Calculated properties

## Zr₃Sb₄ (I4/mmm), Hf dopant on a Zr site (14-fold site), site fraction 1/15
DFT-r2SCAN results
mean density of states in a window of roughly ±0.4 eV centred on EF: 0.469 states/eV per atom

## Ta2MoN3 (P-62m)
DFT-PBEsol results
elastic modulus C33: 650.0 GPa
elastic modulus C44: 163.5 GPa
VRH Poisson's ratio: 0.312
polycrystalline longitudinal elastic wave velocity vl: 6.460 km/s
polycrystalline shear wave velocity: 3.374 km/s
elastic Debye temperature θD: 505.0 K